First-principles data

At the HSE06 level, Ta(Ba) in rhombohedral BaTiO3 (with the pure elements as reservoirs) (remark: a hybrid suits this metal reservoir poorly; not checked against measurements) shows a defect formation energy at mid-gap of 0.68 eV, a q minimizing the formation energy E_f(q) at EF = Eg/2 above the VBM of 3 e, a formation energy (charge +3, Fermi level at VBM) of -5.55 eV and a formation energy (charge +2, Fermi level at VBM) of -2.28 eV.
At the r2SCAN+rVV10 level, the etch step (*CH2)2(*O)SiF + H2O(g) → (*CH2)2SiF(OH) + *OH (H2O breaking the Si-O back bond; CH2 in place of two of the site's O neighbours) on α-cristobalite SiO2(101) with 4.9 single silanols per nm² (1.63 nm² cell) (remark: charges from the smooth valence density) shows an atoms-in-molecules charge on the reacting silicon atom in the transition structure of 3.01 e and an atoms-in-molecules charge on the reacting hydrogen atom in the transition structure of 0.66 e.
According to r2SCAN+rVV10, 4H polytype SiC(11-20), adsorbed I coverage 7.5 nm⁻² on the initially clean surface (1.07 nm² cell) has a mean net atomic charge (Bader) of added I with 1 Si neighbors of -0.50 e and an average I–Si distance for added I with 1 bonded Si neighbours of 2.635 angstrom.
At the r2SCAN+rVV10 level, SnS-type Janus monolayer PbGeSe2 having Ge–Se atoms on the top face and Pb–Se atoms on the bottom face (uniform polarization reversal at fixed lattice, s is the path length over all atoms) (remark: not checked against measurements) shows a total energy at path coordinate s = 0.11 Å referenced to the starting point of 15.6 meV per 4-atom cell, a total energy at path coordinate s = 0.23 Å referenced to the starting point of 56.2 meV per 4-atom cell, a total energy at path coordinate s = 0.34 Å referenced to the starting point of 99.5 meV per 4-atom cell, a total energy at path coordinate s = 0.47 Å referenced to the starting point of 141.4 meV per 4-atom cell, a total energy at path coordinate s = 0.57 Å referenced to the starting point of 152.8 meV per 4-atom cell and a total energy at path coordinate s = 0.71 Å referenced to the starting point of 132.9 meV per 4-atom cell.